First-principles data

r²SCAN predicts that MgPdF<sub>6</sub> (R-3, No. 148) has an average electron effective mass of 7.90 mₑ.
r²SCAN gives LuCuS2 (Pnma) an average electron effective mass of 0.70 mₑ.
r²SCAN+U+rVV10 gives KPbFe<sub>2</sub>I<sub>8</sub> (P1, No. 1) an average electron effective mass of 12.00 mₑ.
r²SCAN predicts that LiLa<sub>2</sub>HO<sub>3</sub> (Immm, No. 71) has an average electron effective mass of 0.76 mₑ.
r²SCAN+rVV10 predicts that KNaAgCl<sub>3</sub> (P2<sub>1</sub>/m, No. 11) has an average electron effective mass of 0.64 mₑ.
r²SCAN+rVV10 predicts that CsRb<sub>2</sub>I<sub>2</sub>Br (I4/mmm, No. 139) has an average electron effective mass of 0.36 mₑ.
r²SCAN+U predicts that ScVF6 (Fm-3m) has an average electron effective mass of 12.00 mₑ.
r²SCAN+rVV10 gives C<sub>12</sub>H<sub>10</sub>Br<sub>2</sub>O<sub>3</sub> (P-1, No. 2) an average electron effective mass of 8.90 mₑ.